Calculated properties

compound & space group & theory & B_0 [GPa] & observed \\
\hline
ordered Sr0.25Ca0.75 & Pm-3m & PBE & 15 & - \\
ordered ZnGa0.5Al0.5InO4 & C2/m & MACE-MPA-0+D3(BJ) (machine-learned potential) & 164 & - \\
TiWN & P3m1 & PET-MAD-S 1.6 (machine-learned potential) & 270 & - \\
CrSnO4 & Cmmm & PBEsol & 212 & - \\
ordered Sn0.5Ge0.5 & P6_3mc & PBEsol & 53 & - \\
TiCo7Al6 & P4/mmm & PET-OMat-S (machine-learned potential) & 173 & - \\
Ga2Al2SiO8 & C2/m & PBE & 173 & - \\
TiAuCu2 & P4/mmm & PET-OMat-S (machine-learned potential) & 135 & - \\
Cd3HgZn2Te6 & P1 & Stillinger-Weber (force field) & 46 & - \\
ordered GaTe0.5Se0.5 & P3m1 & PBE+D3(BJ) & 29 & - \\
ordered Sr0.75Ca0.25Mg2 & P3m1 & PET-MAD-S 1.6 (machine-learned potential) & 25 & - \\
SnPtS2Se2 & P2/m & MACE-MPA-0+D3(BJ) (machine-learned potential) & 54 & - \\
ordered In0.5Ga0.5Se & Pmn2_1 & PBEsol & 35 & - \\
Sc4InGaAl2O12 & R3 & MACE-MPA-0+D3(BJ) (machine-learned potential) & 181 & - \\
In2Ga3AlP6 & Cm & GFN1-xTB (tight binding) & 71 & - \\
CsCl-type LiAg & - & PBE+D3(BJ) & 54 & - \\
ordered CaSe0.75S0.25 & Pm-3m & PET-MAD-S 1.6+D3(BJ) (machine-learned potential) & 53 & - \\
gray As & - & LDA & 64 & bulk modulus 63.1 GPa (298 K) \\
K2RbAu3Sb2 & R3m & PET-MAD-S 1.6 (machine-learned potential) & 23 & - \\
ordered SrSe0.25S0.75 & Pm-3m & PET-OMAD-S+D3(BJ) (machine-learned potential) & 55 & - \\
Co3PtPd8Ni4 & R3m & MACE-MPA-0 (machine-learned potential) & 179 & - \\
ordered In0.5Ga0.25Al0.25Sb0.75As0.25 & Pmm2 & PBEsol & 50 & - \\
ordered Sc0.8In0.2N & I4/mmm & PET-OMat-S+D3(BJ) (machine-learned potential) & 196 & - \\
MgNiTe4 & P21/c & PET-OMat-S (machine-learned potential) & 51 & - \\